r²SCAN predicts that W2CrFe [Fm-3m] (on the lattice of Ta2CrFe) has a lowest optical phonon at the zone centre (negative if imaginary) of 149.1 cm⁻¹.

HSE06 gives Ga$_2$Sb [P6$_3$/mmc, No. 194] (+2.4% uniaxial strain along [0001], other dimensions held) (remark: doubtful) an energy relative to the unstrained cell of 4.434 meV/atom.

PBEsol gives TaWRu4Rh2 [C2/m] a density of states within about 0.2 eV of the Fermi level of 0.863 states/eV per atom, a shear modulus (Hill average) of 159.3 GPa, a Young's modulus (Hill average) of 409.6 GPa, a Poisson's ratio (Hill average) of 0.286, a longitudinal speed of sound in a polycrystal of 6.076 km/s and a transverse speed of sound in a polycrystal of 3.328 km/s.

r²SCAN gives CuAlSe2 [P42/m] (+2.25% biaxial strain in the (001) plane, other dimensions held) an energy relative to the unstrained cell of 1.957 meV/atom and a mean in-plane stress, positive in tension of 0.477 GPa.